DFT results

Compound & Space group & Case & Method & Vacuum work function [eV] \\
\hline
trigonal Pt$_2$ScLaGe$_2$ & P-3m1 & (10-13)-oriented surface & r2SCAN & 3.28 \\